Q: What does r2SCAN give for monoclinic InPd₃Si₄ (space group P2₁/m, #11)?
A: The formation energy from the elements is -0.32 eV per atom.

Q: What does r2SCAN give for monoclinic HfCa₃O₅ (space group P2₁/c, #14)?
A: The formation energy from the elements is -3.42 eV per atom.